Calculated properties

Compound  Symmetry  System  Method  Remark  ΔE^f (q = -1, EF = Ev, hydrostatic, ΔV/V0 = -1.5%) [meV]  ΔE^f (q = -1, EF = Ev, hydrostatic, ΔV/V0 = +1.5%) [meV]  Change in defect formation energy at -2% biaxial strain in the (001) plane for charge state -1, with the Fermi level at the VBM [meV]  Change in defect formation energy at +2% biaxial strain in the (001) plane for charge state -1, with the Fermi level at the VBM [meV]  Formation energy relative to the unstrained crystal at -1% strain under [100] uniaxial stress, charge -1, Fermi energy at the valence band edge [meV]  Formation energy relative to the unstrained crystal at +1% strain under [100] uniaxial stress, charge -1, Fermi energy at the valence band edge [meV]
InGaZnO4  P2/m, monoclinic  missing In atom neighboring substitutional Hf on the In site, with its cations ordered, in its lowest form at each charge  HSE  the supercell may bias an open shell's anisotropy; not checked against measurements  9  -20  -129  8  -28  18